compound & system & functional & remark & result \\
\hline
AlN:As (wurtzite, 2.08% of anion sites substituted) & unstrained Al₄₈N₄₇As supercell & HSE06 & - & ε_11^S (static, ⊥ c) 7.93; low-frequency dielectric constant for E ∥ c, clamped cell 9.53 \\
Be and Ge co-doped wurtzite GaN (12.5% and 12.5% of cation sites, respectively) & relaxed lattice parameters and positions (zero stress), one Ga₃₆Be₆Ge₆N₄₈ SQS, no configurational averaging & PBEsol & not checked against measurements & ε_11^S (static, ⊥ c) 10.44; low-frequency dielectric constant for E ∥ c, clamped cell 11.71 \\
wurtzite GaN with Cr on 8.33% of the cation sites & stress-free, one quasi-random Ga44Cr4N48 cell & r²SCAN & not checked against measurements; the gap is narrow, which makes responses unsure & ε_11^S (static, ⊥ c) 10.65; low-frequency dielectric constant for E ∥ c, clamped cell 12.26 \\
wurtzite Zn₀.₆₇Mg₀.₃₃O with gallium substituted on 8.33% of cation sites and a compensating cation-vacancy concentration of 4.17% of cation sites & relaxed lattice parameters and positions (zero stress), one Zn₂₆Mg₁₆Ga₄O₄₈ SQS, no configurational averaging & HSE06 & not checked against measurements & ε_11^S (static, ⊥ c) 7.18; low-frequency dielectric constant for E ∥ c, clamped cell 8.69 \\
Be and Ge co-doped wurtzite GaN (25% and 25% of cation sites, respectively) & relaxed lattice parameters and positions (zero stress), one Ga₂₄Be₁₂Ge₁₂N₄₈ SQS, no configurational averaging & LDA & not checked against measurements & ε_11^S (static, ⊥ c) 10.18; low-frequency dielectric constant for E ∥ c, clamped cell 11.18 \\
wurtzite ZnS containing 4.17 at.% cadmium relative to total cations & relaxed lattice parameters and positions (zero stress), one Zn₄₆Cd₂S₄₈ SQS, no configurational averaging & HSE06 & not checked against measurements & ε_11^S (static, ⊥ c) 8.13; low-frequency dielectric constant for E ∥ c, clamped cell 8.66; high-frequency dielectric constant perpendicular to the c axis 5.08; ion-clamped dielectric constant parallel to c 5.17 \\
wurtzite ZnO with Cd on 8.33% of the cation sites & (0001) film at -1% biaxial strain, one quasi-random Zn44Cd4O48 cell & r²SCAN+rVV10 & not checked against measurements & ε_11^S (static, ⊥ c) 8.91; low-frequency dielectric constant for E ∥ c, clamped cell 9.65 \\